First-principles data

With r2SCAN on HSE06 geometries, we obtain for the Va_O–Va_Mg pair in MgO (charge +1, spin 1/2, about C4v symmetry, nucleus: Mg with 6 O at 2.06 to 2.15 Å, 2.15 Å from the atom with the most spin, mean of 4 alike) (remark: the isotropic part lacks core polarization) an A_iso(²⁵Mg) of 2.01 MHz and an anisotropic ²⁵Mg hyperfine coupling constant b (A∥ = a + 2b) of -0.15 MHz.
Calculations on polar orthorhombic (Pca21) ZrO2 with La on 3.12% of the cation sites and F on 1.56% of the anion sites (stress-free, one quasi-random Zr31LaO63F cell, uniform polarization reversal with oxygen crossing the cation planes, through Pbcm) with r2SCAN+rVV10 yield an average displacement of the anions with respect to the cations of 0.709 Å and an effective charge per anion over the polarisation reversal path of -1.99 e.
Calculations on an ordered monolayer of the thiol C2H6S (R-SH → RS* + ½ H2, R = ethyl) on bare Ag(111) (4.63 molecules per nm², 1 per cell) with rev-vdW-DF2 (remark: not checked against measurements; without the metal adatoms that real thiolates bind) yield an energy of reaction per attached molecule starting from the unfunctionalised substrate and the gas (negative if downhill) of -0.82 eV and an areal reaction energy ΔE/A (uncoated surface and gas as reference, ΔE < 0 favorable) of -3.8 eV/nm².
With r2SCAN, we obtain for 2D GeS (monolayer, SnS prototype) (paraelectric structure with the lattice parameters of the polar phase, at a biaxial strain of +1%) (remark: not checked against measurements) a total energy with respect to the polar structure of 1049.65 meV per 4-atom cell.
With PBE0-D3(BJ), we obtain for the gas-phase reaction GaCl2(OiPr) → GaCl2 + OiPr (remark: not checked against measurements) a BDE_298 of 344.5 kJ mol⁻¹ and a reaction entropy at a temperature of 298 K and a pressure of 1 bar of 179 J/(mol K).
With PBEsol, we obtain for chemical (antisite) disorder in Mo₃Si (space group No. 223) (long-range order parameter S = 0.75, with 1 fully ordered and 0 fully disordered) a Fermi-level DOS per atom of 0.58 states/(eV atom) and an excess energy per atom over the defect-free crystal of 0.148 eV atom⁻¹.
With r2SCAN ΔSCF on r2SCAN+rVV10 geometries, we obtain for an N atom (in C2H6N; bonded to 2 C, and to Ga of the surface) of reacted ZrCp(NMe2)3 (split into C9H17N2Zr (on O and Zn) and C2H6N (on Ga)) on bare a-InGaZnO₄ (adsorbate coverage of 0.86 per nm²) (remark: its lab check passed, but had no case like this; one small patch, and a learned potential made the glass; other products may be lower) a N 1s BE (vs. E_vac of the adsorbate-free surface, one-point calibration to experiment) of 403.80 eV.
Calculations on an O atom (bonded to 2 In and 2 Zn; 2.89 Å from the defect) at interstitial H (charge -1; as a hydroxyl; nearest metals Zn at 2.5 Å, Zn at 2.5 Å, Zn at 2.7 Å, In at 2.9 Å and Zn at 3.1 Å) in amorphous In-Zn oxide (In:Zn = 1:2) with r2SCAN (remark: not checked against measurements; a learned potential made the glass; it may ionize in a larger cell; metals trap two of the electrons, and in HSE06 such forms are almost never as stable as charge +1; includes a lasting rearrangement of the glass; without the cell's charged background, about 0.2 eV higher per unit of positive charge; with the core hole its sign may differ) yield a ΔE_B(O 1s, initial state) with respect to the pristine-film O average of 0.52 eV and an initial-state ΔBE(O 1s) vs. the same atom without the defect of -0.20 eV.
With ωB97M-V/SMD//B3LYP-D4, we obtain for the aqueous Y(OH)₂(H₂O)-OY(OH)₂(H₂O) + H₃PO₄ reaction (Y–O cleavage, Y₂O₃ cluster model) (1 M etchant, 3 more waters treated explicitly, bond from the metal to the incoming group forms first) (remark: this method missed its lab check; includes the metal's uptake of water; the metal may hold too few waters; forms with a further bridge, which can be much lower, were left out) an electronic energy ΔE of transition state 4 (H transfer) with respect to the free reactants of -228.7 kJ mol⁻¹, an electronic energy of the fourth intermediate relative to the separated reactants (with the bond whole and a new group other than water on the metal) of -269.0 kJ/mol, a TS5 electronic energy for the Y–O scission step referenced to the reactants at infinite separation of -215.7 kJ mol⁻¹ and a ΔE_elec of the product complex vs. separated reactants of -219.3 kJ mol⁻¹.
Calculations on the initial uptake of MoO2Cl2 after the inhibitor (diethylamino)trimethylsilane (100 Pa; a full layer wherever it stays) on pristine Mo(110) compared to a-SiO₂ with a surface OH density of 4.1 per nm² (partial pressure of the precursor: 10 Pa) with transition-state theory on optB88-vdW//r2SCAN+rVV10 (no better than guessing on published processes) (remark: r2SCAN+rVV10 missed its lab check on sticking probabilities; first steps on ideal surfaces, not a film's selectivity; one patch of a glass that a learned potential made; the slab has a lower form; this approach missed its lab check on selectivity; uptake on Mo(110) is rough) yield a log10 of the uptake rate ratio of Mo(110) to SiO₂ at 250 °C of 10.9.
With LDA on r2SCAN+rVV10 geometries, we obtain for a short-circuited metal-insulator-metal stack (metal: Al(111), insulator: wurtzite Al₀.₆₇Sc₀.₃₃N(0001)) (thickness 12 cation planes, cation-ordered alloy (zigzag chains of the less abundant cation), fcc-Al strained in plane to the ferroelectric, atomically sharp interfaces, monodomain) (remark: the same calculation in r2SCAN+rVV10 missed its lab check; an electrode reconstructed; includes any change in the interface's bonding) a Δφ_Bn on switching P from pointing toward the electrode to pointing away from it of -0.16 eV.
With r2SCAN, we obtain for an O₂ molecule at an interstitial site in amorphous InGaZnO with an In:Ga:Zn ratio of 2:1:1 (charge -2, as a peroxide ion, with O bonded to In at 2.11 Å, In at 2.18 Å, and O bonded to Zn at 2.05 Å, In at 2.14 Å) (remark: a learned potential made the glass) an O–O bond distance of 1.490 Å, a highest harmonic vibrational frequency of the defect atoms (host fixed) of 868 cm^-1 and a mean q_Bader of that O of -0.72 e.
With ωB97X-D3(BJ), we obtain for gaseous AlMe(OAc) (name: (acetato)(methyl)aluminium) an Al partial atomic charge (Hirshfeld) of 0.37 e, a Hirshfeld charge of the methyl ligand of -0.19 e, a Hirshfeld charge on the acetato ligand of -0.18 e, a Hirshfeld spin density on Al of 0.80, a sum of Hirshfeld atomic spin populations over the methyl ligand of 0.11 and a Hirshfeld spin population on the acetato ligand of 0.09.
With LDA, we obtain for wurtzite GaN with 16.7% Ca and 16.7% Hf on the cation sublattice ((0001) film, in-plane biaxial strain +2%, a single quasi-random Ga₃₂Ca₈Hf₈N₄₈ configuration) (remark: not checked against measurements) a static dielectric constant in the c-plane, strain-clamped of 11.87 and a static dielectric constant along c at fixed strain of 14.91.
Calculations on the gas-phase ion-pair formation e⁻ + CH2=CMeCOOMe → CH3C(CH2)CO⁺ + OCH3⁻ + e⁻ (parent molecule: methyl methacrylate) with r2SCAN-D4//ωB97X-D3(BJ) (remark: not checked against measurements) yield a minimum energy thermochemically required for the reaction at 0 K of 9.35 eV.
Calculations on a Si atom (bonded to 3 C at 1.88 to 1.89 Å; 0.0 Å from the defect's centre; 0.8 Å into the 4H-SiC from the interface at the Si face (0001) of 4H-SiC) at a Si dangling bond (backed by three C) (charge 0; spin moment 1 μB; 0.8 Å into the 4H-SiC from the interface at the Si face (0001) of 4H-SiC) in a stack of SiO₂/4H-SiC (polar faces, model 2) with HSE06 ΔSCF (remark: atoms' shifts narrowly missed their lab check; one small model of the interface; the mean of any spin-split line; the frozen core made Si's shifts 12% too large in test molecules) yield a Si 2p BE shift vs. the same atom without the defect of 0.04 eV.
With r2SCAN+rVV10 with HSE06 band edges, we obtain for Bᵢ in alpha-SnO (under the most favourable growth conditions for the dopant, Δμ_B = -2.13 eV relative to the elemental phase) (remark: an unsure finite-size correction; a lower state may be missing; the defect may not keep this charge in a larger cell; not checked against measurements) a formation energy E_f of the defect with charge +3 for a Fermi level at the top of the valence band of 4.12 eV.
With r2SCAN, we obtain for the Si_Hf–C_O pair in monoclinic HfO₂ (charge -2, on the O site with 4 Hf at 2.14 to 2.25 Å, atom: C with 1 Si at 1.84 Å and 3 Hf at 2.24 to 2.30 Å, part of the defect) a ground-state Bader charge of C of -2.10 e.
With BEEF-vdW on rescaled rev-vdW-DF2 geometries, we obtain for Ga substituting for one Nb atom at a depth of 2.2 Å in Nb(110) (remark: the same calculation in rev-vdW-DF2 missed its lab check on pure metals) a Ga-on-Nb defect formation energy E_f (chemical potentials: gas-phase GaH₃ − 3/2 H₂ for Ga, elemental solid for Nb) of -1.66 eV and an energy change on moving the impurity to this site from an equivalent site 4.6 Å below the surface of 0.36 eV.
Calculations on polar orthorhombic (Pca21) HfO2 with Sc on 6.25% of the cation sites and F on 3.12% of the anion sites (stress-free, one quasi-random Hf30Sc2O62F2 cell, uniform polarization reversal through the tetragonal structure) with r2SCAN+rVV10 (remark: not checked against measurements) yield a switching barrier E_b of 88.1 meV per formula unit, an energy difference between the reversed and initial states at fixed dopant positions of 6.9 meV per formula unit and a P_s = ΔP/2 along the c axis of 51.2 μC cm⁻².
With ωB97M-V/C-PCM//B3LYP-D4, we obtain for the aqueous cleavage of the Si-N bond of Si(NHSiH3)2F-NHSiH3 (a cluster model of silicon nitride) by water (helped by H2SO4) (3 further explicit waters, etchant at 1 mol/L, its parts already together, associative path) (remark: this method missed its lab check; no saddle was found, so a constrained structure stands in for it) a G_rel of the 1st TS (forming Si–O bond, 25 °C, zero at separated reactants) of 55.5 kJ mol⁻¹.
With RPBE//rev-vdW-DF2, we obtain for CH₃C* ⟶ CH₂C* + H* at the Si-terminated (011) facet of PtSi (lattice constants b < a < c) (remark: the surface itself rearranges) an activation barrier relative to the adsorbed reactant of 0.93 eV.
Calculations on the reaction PH3(g) + H* → PH2* + H2(g) (exchange with a surface group; the two bonds swap partners) at a surface Sn atom next to Ge on Ge(001)-(2×1)-H surface (surface supercell of 2.56 nm²) with ωB97M-V//r2SCAN+rVV10 (remark: not checked against measurements) yield an adsorption energy before reaction (negative if bound) of -0.23 eV, an E(separated products) − E(separated reactants) of -0.34 eV, a reaction energy to the adsorbed product state, referenced to the separated reactants, before desorption of -0.41 eV and an energy of desorption of the gaseous product of 0.07 eV.
Calculations on Si-Si bond oxidation by H₂O₂ in water (silicon cluster model Si(SiH₃)₂(OH)-SiH₃) (6 extra explicit H2O, [etchant] = 1 M, multistep oxidation pathway) with ωB97M-V/SMD//B3LYP-D4 (remark: this method missed its lab check) yield an E_el(reactant complex) − E_el(separated reactants) of -39.2 kJ mol⁻¹, a relative electronic energy of TS1 (Si–O formation and 2 H transfers, separated reactants taken as zero) of 28.8 kJ mol⁻¹, a ΔE_elec of the intermediate (adduct) vs. separated reactants of 13.2 kJ mol⁻¹, an electronic energy of the second transition state relative to the separated reactants (Si-O forms, Si-Si breaks, O-O breaks and 2 H transfers) of 32.6 kJ/mol and a ΔE_elec of the product complex vs. separated reactants of -562.2 kJ mol⁻¹.
Calculations on a lone Nb atom on free-standing graphene with a V3 trivacancy with rev-vdW-DF2 on r2SCAN+rVV10 geometries (remark: the same calculation in r2SCAN+rVV10 missed its lab check) yield an E_bind at the most favourable binding site, free-atom reference, positive when bound of 9.25 eV, an E_TS (through-sheet penetration, free atom = 0) of -9.24 eV, a ΔE at the most stable site, relative to an adatom on the defect-free sheet of -7.78 eV and a transition-state energy for passing through the sheet, relative to an adatom on the pristine sheet of -7.77 eV.
With RPBE//rev-vdW-DF2, we obtain for the reaction Al(N(CH3)2)(C2H5)2* → Al(N(CH3)2)(C2H5)* + C2H5* on Al-terminated Al3Ta(110) (remark: no saddle was found on the path) an energy of the highest point on the proposed path relative to the adsorbed reactant of 0.04 eV and an E_max of the proposed path vs. gas-phase reactant of -0.51 eV.
Calculations on B migration by the interstitial mechanism in Ni3Al (space group Pm-3m) (at the highest saddle for diffusion in three dimensions, B next to 4 Ni and 2 Al) with r2SCAN (remark: run without spin, though r2SCAN would give the crystal moments; rough, from a coarse k-mesh) yield a defect relaxation volume of 11.0 Å^3.
Calculations on the reaction CH3C* → CH2C* + H* on Si-terminated TaSi2(10-12) with r2SCAN+rVV10//rev-vdW-DF2 (remark: not checked against measurements) yield a reaction energy with each species adsorbed separately of 0.09 eV.
With r2SCAN+rVV10, we obtain for the etch step (*O)2SiF2 + HF(g) → (*O)SiF3 + *OH (HF breaking the Si-O back bond) on low-quartz SiO₂ (0001) surface capped with F at 9.7 atoms per nm² (in-plane cell area of 1.44 nm²) a change in outward dipole moment per cell from the initial surface to the transition state of -0.09 e Å and an outward supercell dipole with surface-bound products minus that of the starting surface of -0.04 e Å.
Calculations on the reaction AlMe2(OiPr) → AlMe(OiPr)* + Me* (AlMe2(OiPr) = isopropoxodimethylaluminium) at a full inhibitor layer of acetic acid (bound by AcOH → C2H3O2* + ½ H2; 7.4 per nm²), less one molecule per cell, on pristine W(110) (surface cell area 1.48 nm², p = 10 Pa) with transition-state theory on optB88-vdW//r2SCAN+rVV10 (remark: not checked against measurements; from a constrained structure, not a true saddle; the inhibitors move aside, over an unknown barrier; with estimated vibrations) yield a log10 of the site-normalized net reaction rate in s⁻¹ at 150 °C, with competing channels neglected of -19.3, a log10 of the site-normalized net reaction rate in s⁻¹ at 250 °C, with competing channels neglected of -16.1 and a log10 of the site-normalized net reaction rate in s⁻¹ at 350 °C, with competing channels neglected of -14.0.
Calculations on an O atom (bonded to 2 In and 2 Zn at 1.98 to 2.27 Å) in amorphous indium gallium zinc oxide with an atomic ratio of In:Ga:Zn = 5:1:6 (defect-free quenched configuration #4) with LAK on r2SCAN geometries (remark: such values missed their lab check; a learned potential made the glass) yield a ¹⁷O QCC (C_Q) of 2.28 MHz.
With optB88-vdW//rev-vdW-DF2, we obtain for CCCC adsorbed on Al/Ni-terminated NiAl(110) (remark: the same calculation in rev-vdW-DF2 missed its lab check) a reaction energy of formation from gaseous CH₄ and gaseous H₂ of 8.06 eV.